DFT results

CO adsorbed on Mo/Si-terminated tetragonal MoSi2(110) | detailed balance with unit sticking on optB88-vdW//rev-vdW-DF2 (remark: the same calculation in rev-vdW-DF2 missed its lab check on binding energies) | log10 k$_{des}$(200 °C) in s⁻¹ -4.9 | log10 k$_{des}$(300 °C) in s⁻¹ -1.3 | log10 k$_{des}$(400 °C) in s⁻¹ 1.1
CaPt$_2$Ge$_2$ (P4/nmm) | r2SCAN (remark: the lattice has imaginary phonons at 295 K in one or more functionals) | lattice parameter a 4.2995 Å | lattice constant c 10.157 Å
non-polar orthorhombic Hf$_{0.5}$Zr$_{0.5}$O$_2$ (space group Pbcn) doped with 3.12 cat.% Mg and charge-balanced by oxygen vacancies on 1.56% of oxygen sites, stress-free, Zr$_{16}$Hf$_{15}$MgO$_{63}$ SQS supercell, one configuration | HSE06 on r²SCAN+rVV10 geometries (remark: not checked against measurements) | calculated bandgap (counting any defect levels) 5.52 eV
Σ9 (114)[1-10] symmetric tilt grain boundary in bcc Fe | r2SCAN (remark: not checked against measurements; r2SCAN probably overstates its magnetism) | ideal fracture energy referenced to plain, relaxed crystal surfaces 3.65 J/m2
two-atom system of uncharged Li and Ni in free space, screened-to-unscreened ratio of the internuclear potential, for the lowest state found | scalar-relativistic r²SCAN (remark: not checked against measurements) | Coulomb screening factor for atoms 0.7 Å apart 0.0340 | Coulomb screening factor for atoms 0.8 Å apart 0.0222 | Coulomb screening factor for atoms 0.9 Å apart 0.0144 | Coulomb screening factor for atoms 1 Å apart 0.00947 | Coulomb screening factor for atoms 1.1 Å apart 0.00633 | Coulomb screening factor for atoms 1.2 Å apart 0.00434
F-terminated β-Ga$_2$O$_3$(010) (11.6 F/nm²), reaction Ga* + 3 F* + SiCl4(g) → Ga vacancy + GaF2Cl(g) + SiFCl3(g) at a top Ga atom (originally bonded to 3 F and 2 O), in-plane supercell area: 1.37 nm2 | rev-vdW-DF2//r²SCAN+rVV10 (remark: r2SCAN+rVV10 missed its lab check on which materials etch; the surface is metastable, as it has a lower form) | net reaction energy per atom removed 3.10 eV
a-GaZnO (Ga:Zn = 1:1), Zn atom (bonded to 4 O; 3.23 Å from the defect) at an O vacancy holding one H (charge +1; as H on metal; the missing O was bonded to 3 Ga; nearest metals Ga at 1.7 Å, Ga at 2.0 Å, Ga at 2.7 Å, Zn at 3.2 Å and Zn at 3.2 Å) | HSE06 on r²SCAN geometries (remark: such values missed their lab check; a learned potential made the glass) | ⁶⁷Zn quadrupolar coupling constant C_Q -27.8 MHz
bare Co(0001), MoCl5 adsorbed on a full inhibitor layer of aniline (bound by aniline → C6H6N* + ½ H2; 2.0 per nm²), less one molecule per cell,, 1.47 nm² cell | r²SCAN+rVV10 (remark: not checked against measurements) | molecular ΔE$_{ads}$ (negative for binding) -5.11 eV